We ran r²SCAN+rVV10 on a vacuum-separated Hf₀.₅Zr₀.₅O₂ (010) slab containing 12 cation layers and constructed from the monoclinic structure (space group P21/c) (Hf planes alternating with Zr planes, no capping or adsorbates) (remark: not checked against measurements) and found that its mean cation Bader charge in cation layer 1 (counted from the face with the higher vacuum level) is 2.61 e, its mean cation Bader charge in cation layer 2 (counted from the face with the higher vacuum level) is 2.65 e, its mean cation Bader charge in cation layer 3 (counted from the face with the higher vacuum level) is 2.66 e, its mean cation Bader charge in cation layer 4 (counted from the face with the higher vacuum level) is 2.66 e, its mean cation Bader charge in cation layer 5 (counted from the face with the higher vacuum level) is 2.66 e and its mean cation Bader charge in cation layer 6 (counted from the face with the higher vacuum level) is 2.66 e. When a free-standing (100) film of 8 cation layers cut from tetragonal (P42/nmc) HfO2 (indexed on a 3.6 × 3.6 × 5.2 Å cell, with 1 × (O added as a peroxide) on each face per 37 Å² cell) is calculated with r²SCAN+rVV10 (remark: not checked against measurements; it may have no barrier to the lower form; only metastable), the mean cation Bader charge in cation layer 1 (counted from the surface, mean of both faces) is 2.59 e, the mean cation Bader charge in cation layer 2 (counted from the surface, mean of both faces) is 2.65 e, the mean cation Bader charge in cation layer 3 (counted from the surface, mean of both faces) is 2.68 e and the mean cation Bader charge in cation layer 4 (counted from the surface, mean of both faces) is 2.68 e.